DFT results

With HSE06 hybrid DFT, we obtain for GaPt6Sn (space group Fm-3m) (external pressure of 6 GPa) a calculated band gap of 0.0 eV. Calculations on MgTe (space group P42/mnm) (-1% uniaxial strain along [100]) with HSE06 hybrid DFT yield a calculated band gap of 3.3 eV. When unstrained MgTe (phase not stated) is measured, the band gap is 3.49 eV. Calculations on C2Hf3N2Ru (space group R-3m) with MS-B86bl yield a calculated band gap of 0.0 eV. With HSE06 hybrid DFT, we obtain for BiInSe2 (space group Pm) a calculated band gap of 0.0 eV. With HSE06 hybrid DFT, we obtain for MgMn2SSe2 (space group Imm2) (remark: not the ground state) a calculated band gap of 2.2 eV. With DFT (PBEsol), we obtain for Pt3Ni4 (space group Immm) (spins alternating (110) planes) a calculated band gap of 0.0 eV. Calculations on HfTaNbWC4 (space group Cm) (-1.5% uniaxial strain along [001]) with PBEsol+DMFT yield a calculated band gap of 0.0 eV. Calculations on Ta2O5 (space group P-1) (on the lattice of V2O5) with HSE06+D3 yield a calculated band gap of 4.8 eV. When unstrained Ta2O5 (phase not stated) is measured, the band gap is 3.9 eV. Calculations on D019 Co3W (biaxially strained by +1.6% in the (10-10) plane) with HSE06 hybrid DFT yield a calculated band gap of 0.0 eV. Calculations on ordered CaZr0.5Ti0.5N2 (space group P4mm) with r2SCANh yield a calculated band gap of 2.1 eV. With optB88-vdW, we obtain for As3B4InN2 (space group R3m) (using the InB4N2P3 cell parameters) a calculated band gap of 0.0 eV. With N12-SX, we obtain for BaO5SnZr (space group C2/c) a calculated band gap of 4.3 eV. With HSE06 hybrid DFT, we obtain for Bi2Ti3VZr3 (space group P-62m) a calculated band gap of 0.0 eV. With HSE06+D3(BJ), we obtain for As3Cl3S2Se (space group P1) (P1 ordering, 33% unlike pairs) a calculated band gap of 0.4 eV. Calculations on ordered CdSi0.5Ge0.5P1.5Sb0.5 (space group P1) (using the Cd2SiGeP3As cell parameters) with HSE06 hybrid DFT yield a calculated band gap of 1.4 eV. With r2SCAN meta-GGA, we obtain for CaIrLa2O6 (space group R-3) a calculated band gap of 0.0 eV.